crystal, space group, system, method, remark, result, observed
Ni5 Pt3 Si4, P3m1, +2.25% (10-10) biaxial strain, GGA-PBEsol, -, average DOS within approximately ±0.4 eV of the Fermi level 0.415 states/eV per atom; strain energy 6.916 meV/atom; mean biaxial stress (tension positive) 4.306 GPa, -
Ni1 Ru1 Si2, Pmn2_1, -, r2SCAN+rVV10, doubtful: the gap is so narrow that the bands may be crossed or inverted, computed smallest valence-to-conduction band gap at the same k-point 0.090 eV, -
B1 N2 Sc1, P-6m2, -, DFT-LDA, -, Fermi velocity averaged over the Fermi surface 2.111 10⁵ m/s, -
Ni2 Pd1 Sn1, Fm-3m, same cell size and shape as Ni2CuSn, r²SCAN, -, magnetic moment 0.00 μB per atom, -
Co2 O8 Ta2 V1, C2/c, -, PBE+U, -, a-axis length 19.39 Å; lattice parameter b 5.993 Å; length of lattice vector c 5.249 Å; β (conventional cell) 90.40 degrees, -
B2 PdMn, -, -, GGA-PBEsol, not the ground state, largest local magnetic moment (spin contribution) 3.881 Bohr magnetons, "PdMn (CuAuI type, P4/mmm): ordered moment 4.4 μB (for Mn, 298 K, neutron diffraction)"
C6 Ge1 Si5, P31m, +0.5% (10-10) biaxial strain, GGA-PBE, -, me* 0.37 m_e, -
Hg1 S2 Se1 Zn2, Cm, -, r²SCAN, -, VRH shear modulus G 25.96 GPa; polycrystalline Young's modulus (Hill) 68.98 GPa; Poisson's ratio (Voigt–Reuss–Hill average) 0.329; polycrystalline longitudinal elastic wave velocity vl 4.178 km s⁻¹; transverse acoustic velocity vT in polycrystalline form 2.110 km s⁻¹, -
ordered TiSi0.5Ge0.5, Pmmm, -, GGA-PBE, without LO-TO splitting, highest Γ-point phonon frequency 356 cm⁻¹, -
Fe1 O2 Si1 Sr1, P4/mmm, -, GGA-PBEsol, -, magnetic moment 0.49 μB per atom, -
2H-SiC, -, [0001]–[1-100] shear strain: +2.25%, GGA-PBEsol, -, lowest ω_opt(Γ) (< 0 if imaginary) 253.3 cm⁻¹; mean clamped-ion dielectric constant 7.136; polarization-averaged long-wavelength refractive index 2.671, "unstrained SiC (2H, P63mc): electronic permittivity 6.84 (along c), refractive index 2.6686 (at 500 nm)"
B2 MgAu, -, -, optB88-vdW, -, average DOS within approximately ±0.2 eV of the Fermi level 0.279 states/eV per atom; Fermi velocity averaged over the Fermi surface 13.15 10⁵ m/s, -